Computed values

amorphous-phase SrTiO3, reaction Sr-O + H2O → Sr-OH + H-O of one molecule with one Sr-O bond, at one 2.63 Å bond picked for a low transition state, with the attacked Sr bonded to 7 O, and the leaving O to 1 Ti and 3 Sr at angles of 90°, 118° and 145° to the bond, before the molecule comes
functional: r2SCAN+rVV10
remark: a learned potential made the glass
Bader charge on Sr at the site of attack: 1.62 e
q_Bader(leaving O): -1.28 e